{"formula": "ordered NiSi₀.₁₂₅Ge₀.₈₇₅", "sg": "R3", "xc": "DFT-LDA", "remark": "doubtful: it includes the strain energy of another functional's geometry", "enthalpy of mixing ΔH_mix from the P213 end members NiSi and NiGe [meV per atom]": 5.275}